Formula & Space group & Functional & Mass per unit volume [g/cm^3] & Cohesive energy Ec [eV atom⁻¹] \\
\hline
KTlTe (potassium thallium telluride) & #194 & r²SCAN & 5.75 & 2.50 \\